compound	space group	method	unscreened Drude plasma energy [eV]	minimum principal-axis bare plasma energy ħω_p,min [eV]	position of the lowest plasmon resonance [eV]	LSPR quality factor −ε′/ε″ (λ = 633 nm)	solar absorptance of an opaque sample [%]	visible light transmittance of a 10 nm film [%]
YRuAl11 intermetallic	C2/m, no. 12	DFT (r2SCAN)	5.06	4.08	16.26	0.47	28	14